| Formula | Symmetry | System | Theory | Remark | Site energy ΔE in a hexagonal (ABA) stacking environment, 0.4 Å from the central plane of the planar defect [eV] | Site energy ΔE in a hexagonal (ABA) stacking environment, 2.8 Å from the central plane of the planar defect [eV] | Site energy at 3.6 Å from the fault center (cubic stacking) [eV] | Site energy at 5.9 Å from the fault center (cubic stacking) [eV] | Site energy at 9.8 Å from the fault center (cubic stacking) [eV] |
|---|---|---|---|---|---|---|---|---|---|
| elemental silicon | Fd-3m | substitutional Tl on the Si site at the (111) intrinsic stacking fault, charge state -1, relative to its bulk site | r²SCAN (VASP) | not checked against measurements | -0.120 | -0.083 | -0.026 | 0.006 | -0.001 |